Simulation summary

Within ωB97X-D3(BJ), gaseous WS3 (name: tungsten trisulfide) is found to have a tungsten–sulfur distance (centre to ligand) of 2.112 Å and a S–W–S interatomic angle of 109 degrees.